At the r2SCAN meta-GGA level, BaMgAgGa [#160] (+2.4% strain applied along the [0001] axis) (remark: doubtful) shows an energy difference ΔE with respect to the unstrained lattice of 2.644 meV per atom.
According to MACE-MPA-0 (machine-learned potential), VFeRhPt [#47] has a V/N of 13.6 Å^3/atom.
According to GFN1-xTB (tight binding), GaAl6NAs6 [#8] (+2.4% strain applied along the [100] axis) has a V/N of 20.2 Å^3/atom.
According to DFT (PBEsol), TaCu3 [#194] has a V/N of 13.0 Å^3/atom.
At the PET-OMAD-S+D3(BJ) (machine-learned potential) level, 36H-SiC [#156] (biaxial ε∥ = +1%, (0001) plane) shows an energy difference ΔE with respect to the unstrained lattice of 3.670 meV per atom and a mean in-plane normal stress in the tension-positive convention of 5.663 GPa.
According to HSE06 hybrid DFT, GaAlBAs3 [#8] has a unit-cell edge length a of 12.63 Å, a b-axis lattice constant of 3.766 Å, a unit cell dimension c of 5.451 Å, a calculated density of 4.716 g/cm³, an average nearest-neighbour interatomic distance of 2.213 Å and an angle β between the conventional lattice vectors a and c of 115.5 degrees.
According to r2SCAN meta-GGA, ε-W2C (+1.6% strain applied along the [0001] axis) has a density of electronic states g(E) within roughly 0.2 eV on either side of the Fermi level of 0.564 states/eV per atom, an energy difference ΔE with respect to the unstrained lattice of 3.357 meV per atom and a tension-positive uniaxial stress of 5.424 GPa.
According to DFT (PBEsol), PbO2 [#62] (+2% strain applied along the [010] axis) (remark: doubtful: the average over energy may be far from the value at the Fermi level itself, and can even change the other way) has a density of electronic states g(E) within roughly 0.4 eV on either side of the Fermi level of 0.567 states/eV per atom.
According to DFT (PBEsol), ZrAl2 [#141] has a density of electronic states g(E) within roughly 0.4 eV on either side of the Fermi level of 0.344 states/eV per atom.
According to HSE06 hybrid DFT, MgBeZn2Se4 [C2] has an energy relative to the I-42m ordering of 7.814 meV per atom.
At the r2SCAN meta-GGA level, FeSbTe [#14] (+2.25% strain applied along the [100] axis) shows a hole conductivity effective mass (directional harmonic mean) of 0.693 m_e, an energy difference ΔE with respect to the unstrained lattice of 6.267 meV per atom and a tension-positive uniaxial stress of 4.336 GPa.
At the PET-OMat-S (machine-learned potential) level, CoRuNi4Zn2C2 [#139] shows a V/N of 11.0 Å^3/atom.